At the r2SCAN+rVV10 level, an F atom (bonded to Ge) of intact adsorbed GeF4 on α-cristobalite SiO$_2$(101) with 4.9 Q³ silanols/nm² (at a coverage of 0.61/nm²) (remark: at best metastable, as a reacted form is lower) shows a d(F–Ge) of 1.71 Å and a vertical position with respect to the top non-H surface atom prior to adsorption of 3.4 Å.
According to ωB97X-D3(BJ), gaseous IrCl4 (name: iridium tetrachloride) has a Hirshfeld charge on Ir of 0.36 e, a charge on each chlorine atom by Hirshfeld partitioning of -0.09 e, a net Hirshfeld spin population at the Ir site of 1.90 and a Hirshfeld spin population on each Cl atom of 0.28.
At the r2SCAN+rVV10 level, the reaction O-H* + MoO2Cl2 → O-MoO2Cl* + HCl on ($\bar{1}$11) facet of monoclinic HfO$_2$ bearing 2.3 terminal and 2.3 bridging hydroxyl (OH) groups per square nanometer (1.31 nm² of surface per supercell) shows a d$_{TS}$(H–Cl) of the bond formed in the reaction of 1.83 Å, a d$_{TS}$(Mo–O) of the bond formed in the reaction of 1.93 Å, an O–H separation at the saddle point for the bond that breaks of 1.05 Å, a Mo–Cl separation at the saddle point for the bond that breaks of 3.31 Å and a lower limit on the imaginary-mode wavenumber at the TS of 46 cm⁻¹.
According to LAK on r2SCAN geometries, a Zn atom (bonded to 4 O at 1.93 to 2.07 Å) in amorphous In-Ga-Zn-O (In:Ga:Zn = 2:1:1) (sample 6, generated by quenching, no defect introduced) (remark: such values missed their lab check; a learned potential made the glass) has a ⁶⁷Zn quadrupolar coupling constant C_Q of -16.1 MHz.
At the RPBE level, Zn diffusion in fcc Cu (bulk) (remark: the same calculation in r2SCAN missed its lab check) shows an E$_m$ of the substitutional Zn–Cu vacancy pair of 0.70 eV.
At the optB88-vdW//rev-vdW-DF2 level, Al(CH3)3F adsorbed on Mo(111) (remark: the same calculation in rev-vdW-DF2 missed its lab check; some starts fell apart, so it may be short-lived) shows a formation energy ΔE$_f$ with respect to solid aluminum and gaseous CH$_4$, HF and H$_2$ of -1.75 eV.
At the ωB97M-V/SMD//B3LYP-D4 level, the H$_2$SO$_4$-aided reaction of Si(NH$_2$)$_2$(OH)-NHSiH$_3$ (SiN cluster model) with liquid water to break the Si-N bond (1 M pre-complexed etchant, +3 explicit H2O, associative route) (remark: this method missed its lab check) shows a third-intermediate (adduct) electronic energy relative to the reactants at infinite separation of -154.4 kJ/mol, an electronic energy of the fourth transition state (hydrogen transfer) relative to the isolated reactants of -133.0 kJ/mol, an electronic energy change from the separate reactants to the fourth intermediate (adduct) of -141.6 kJ/mol, an electronic energy of the 5th TS (Si-N bond breaks) minus the sum of the electronic energies of the isolated reactants of -107.3 kJ/mol and an electronic energy of the exit-channel complex relative to the separated-reactant asymptote of -220.6 kJ/mol.
At the one-shot HSE06 on r2SCAN+rVV10 orbitals and geometries level, a free-standing (100) film of 8 cation layers cut from polar orthorhombic (Pca21) ZrO2 (polar axis c, with 2 H2O taken up on each face per 26 Å² cell) (remark: not checked against measurements) shows a ΔE vs. bulk m-phase (P21/c) and free H$_2$O at 0 K of 60.5 meV per cation and an energy of the parent bulk crystal relative to the bulk monoclinic (P21/c) phase of 62.4 meV per cation.